| Formula | Symmetry | System | Method | Remark | Result |
|---|---|---|---|---|---|
| ordered Mg0.25Zn0.5Cd0.25S0.25Se0.25Te0.5 | P1 | - | MACE-MPA-0+D3(BJ) (machine-learned potential) | - | G_H 17.61 GPa; Young's modulus (Voigt–Reuss–Hill average) 47.39 GPa; highest Γ-point phonon frequency of the simulation cell 336.1 cm⁻¹; enthalpy of mixing ΔH_mix from the P-4 end members Zn2Cd2SSeTe2 and Mg2Zn2SSeTe2 2.242 meV atom⁻¹; polycrystalline Poisson's ratio ν (Hill average) 0.345; polycrystalline longitudinal elastic wave velocity v_l 3.907 km/s |
| CuC2N3 | Cmcm | Ir substituting for Cu, 16.7% Ir | r²SCAN+D3(BJ) | - | computed max. energy gap near E_F 0.853 eV; computed energy gap between occupied and unoccupied states 0.233 eV |
| gamma′-Pt3Al | - | - | hybrid DFT (HSE06) | - | N(E) within ~0.4 eV of E_F 0.492 states/eV per atom |
| Rb2MnBr4 | I4/mmm | S substituting for Br (next to 1 Mn), 1 in 16 | DFT (r2SCAN) | - | unit cell dimension a 5.316 Å; c-axis length 16.84 Å; average distance from the dopant atom to the nearest neighboring atom 2.189 Å; volumetric strain based on volume per atom -1.440 % |
| Mg4Pd5Bi4 | R3m | - | PET-OMat-S (machine-learned potential) | - | ΔH_f -0.46 eV/atom |
| Ni2In3 | P-3m1 | W_Ni, 1 out of 12 | DFT (r2SCAN) | doubtful | energy of substitution 2.91 eV |
| ScCu4Al | F-43m | neutral Sc-on-Cu antisite, 24-atom cell | optB88-vdW | - | N(E) within ~0.4 eV of E_F 0.415 states/eV per atom |
| PbSi2C3 | P3m1 | - | v2-sregTM | - | median optical transition energy E_med 5.479 eV |
| ordered Mg0.8Zn0.2In | P-1 | neutral Mg_i, 30-atom cell, μ_i = μ_i(pure element) | hybrid DFT (HSE06) | doubtful: it includes the strain energy of another functional's geometry | formation energy 0.75 eV |
| NiGaO3 | R-3 | (1 0 0) surface, 8.2 Å thick film | hybrid DFT (HSE06) | - | CBM depth below vacuum 7.16 eV |
| Li4Fe3CoO8 | C2/m | - | DFT (PBEsol) | - | unit cell dimension a 10.06 Å; unit-cell edge length b 5.578 Å; c-axis length 4.909 Å |
| Nb3MnS6 | P6322 | Cu_Mn, 1 out of 4 | DFT (PBEsol) | - | energy of substitution 0.88 eV |
| Hf6Fe5Co | Immm | - | WC | - | magnetic moment 0.11 Bohr magnetons per atom |
| ordered AlAs0.25Sb0.75 | I-42m | - | OFR2 | - | ΔH_f -0.28 eV/atom |
| Pt2Ni3Al5 | P2/m | (1 1 0) surface, 5.4 Å thick film | DFT (PBEsol) | - | computed bandgap 0.00 eV |
| Cu3SbS4 | Pmn21 | - | r²SCAN+rVV10 | - | N(E) within ~0.4 eV of E_F 0.200 states/eV per atom |
| NaTl2CrCl6 | P-3m1 | (11-20) surface, 6.9 Å thick film | HISS | - | max. atomic spin moment m_s 2.882 Bohr magnetons |
| Fe5CoPt2 | I4/mmm | neutral Fe_Pt, supercell of 32 atoms | DFT (PBEsol) | - | N(E) within ~0.4 eV of E_F 1.204 states/eV per atom; spin polarisation of the electronic states near the Fermi level -29.03 %; total spin moment m_s of the cell 63.31 Bohr magnetons; max. atomic spin moment m_s 2.646 Bohr magnetons |
| K2ScTlBr6 | R3 | neutral K vacancy (site 2 of 2), 30-atom cell | DFT (r2SCAN) | - | average nearest-neighbor outward relaxation at the defect site 0.144 Å; maximum atomic displacement in the host lattice 1.616 Å |
| SrAu3 | R-3m | - | AM05 | - | atomic volume 23.6 A^3/atom |
| TiTa2W5 | I4/mmm | - | DFT (r2SCAN) | - | N(E) within ~0.4 eV of E_F 0.829 states/eV per atom |
| Pt3In2 | P63/mmc | Bi substituting for In (site 3 of 3), 1 in 16 | hybrid DFT (HSE06) | - | energy of substitution 1.24 eV |
| SrLa2Sn2 | P4/mbm | (100) surface, 13.5 Å film | AM05 | - | E_surf 1.10 J/m2 |
| FrCuAs | C2/m | - | DFT (PBEsol) | - | elastic-constant Debye temperature T_D 138.2 K |
| Sc2Te3 (scandium(III) telluride) | P21/m | (0 1 0) surface, 8.1 Å thick film | MS1 | - | computed bandgap 1.36 eV |
| HfZrCS | R3m | - | MACE-MPA-0 (machine-learned potential) | - | elastic tensor component C44 95.76 GPa; polycrystalline Poisson's ratio ν (Hill average) 0.249; polycrystalline longitudinal elastic wave velocity v_l 6.079 km/s; polycrystalline shear wave velocity 3.512 km/s; elastic-constant Debye temperature T_D 467.0 K |
| Cu10In5B5Se18Br2 | P1 | distant pair | hybrid DFT (HSE06) | - | computed max. energy gap near E_F 1.270 eV; computed energy gap between occupied and unoccupied states 1.270 eV |
| PtSSe | R-3m | 2D sheet, layer number N = 1 | r²SCAN+D3(BJ) | - | ΔH_f -0.36 eV/atom |
| Pd8Si2P | P-1 | neutral Vac_Si, supercell of 33 atoms | DFT (PBEsol) | - | N(E) within ~0.4 eV of E_F 0.395 states/eV per atom |
| ordered Zr0.5Ti0.5GeO4 | Cm | neutral Vac_Ge (6-fold site), supercell of 36 atoms | HLE17 | doubtful | total spin moment m_s of the cell 2 Bohr magnetons; max. atomic spin moment m_s 0.816 Bohr magnetons |
| TiNbMo4Ru2 | R-3m | (11-20) surface, 11.0 Å film | hybrid DFT (HSE06) | - | electron work function 4.57 eV |
| FeCo2Pt | P4mm | (1 1 0) surface, 3.7 Å thick film | DFT (r2SCAN) | - | magnetic moment 1.86 Bohr magnetons per atom |